DFT results

Within r²SCAN, triclinic ScIn$_{5}$Sb$_{2}$Te$_{4}$ (P1) is found to have an In–neighbour distance averaged over the 6 closest atoms of 3.116 Å. Within rev-vdW-DF2, monoclinic InGa$_{3}$Sb$_{4}$Se$_{4}$Te$_{8}$ (Pm) is found to have an In–neighbour distance averaged over the 6 closest atoms of 2.916 Å and a Ga–neighbour distance averaged over the 6 closest atoms of 2.942 Å. monoclinic In$_{2}$Sb$_{2}$Ga$_{2}$Te$_{9}$ (C2/m) was studied in rev-vdW-DF2, where its In–neighbour distance averaged over the 6 closest atoms equals 3.088 Å. Within r²SCAN, Y6Rh2AlIn5Ge4 (Amm2) is found to have an In–neighbour distance averaged over the 6 closest atoms of 2.872 Å. Within HSE, monoclinic La$_{2}$InGaO$_{6}$ (P2$_{1}$/c) is found to have an In–neighbour distance averaged over the 6 closest atoms of 2.158 Å and a Ga–neighbour distance averaged over the 6 closest atoms of 2.006 Å. monoclinic Pd$_{6}$In$_{5}$Sn$_{3}$ (Cm) was studied in r²SCAN, where its In–neighbour distance averaged over the 6 closest atoms equals 2.826 Å and its Sn–neighbour distance averaged over the 6 closest atoms equals 2.797 Å. Within r²SCAN, monoclinic AlInGaTe$_{3}$ (C2/m) is found to have an In–neighbour distance averaged over the 6 closest atoms of 3.080 Å and an Al–neighbour distance averaged over the 6 closest atoms of 2.913 Å. Within r²SCAN, triclinic Os$_{2}$AlInO$_{8}$ (P-1) is found to have an In–neighbour distance averaged over the 6 closest atoms of 2.142 Å.